crystal  symmetry  case  theory  result  lab value
Ta₄TiC₅  R3̄m, rhombohedral  -  DFT-LDA  density of states within about 0.2 eV of the Fermi energy 0.288 states/eV per atom  -
Pd₂Sn₃  P3̄m1, trigonal  using the Pd₂In₃ cell parameters  DFT (r2SCAN)  density of states within about 0.2 eV of the Fermi energy 0.438 states/eV per atom  -
FePt₃  I4/mmm, tetragonal  -  PBEsol+SOC  density of states within about 0.2 eV of the Fermi energy 1.035 states/eV per atom; max. atomic spin moment m_s 3.049 μB; largest absolute orbital contribution to an atom's magnetic moment 0.094 μB  FePt3 (Pm-3m): ordered moment = 3.3 μB (for Fe)
InGe2Te3  Immm  +3% biaxial strain in the (001) plane, other dimensions held  DFT (r2SCAN)  density of states within about 0.2 eV of the Fermi energy 0.357 states/eV per atom; energy difference ΔE with respect to the unstrained lattice 17.17 meV per atom; mean biaxial stress (tension positive) 3.085 GPa  -